Simulation summary

Ag2SrSiSe2S2 (space group C2); r2SCAN; first-neighbor distance r(Si–S) 2.13 angstrom; first-neighbor distance r(Si–Se) 2.28 angstrom; first-neighbor distance r(Ag–S) 2.50 angstrom; first-neighbor distance r(Sr–Se) 3.21 angstrom
VRbS2 (space group C2/c); r2SCAN+rVV10; mean Rb Bader volume 28.6 Å3; mean V Bader volume 11.3 Å3; mean S Bader volume 34.5 Å3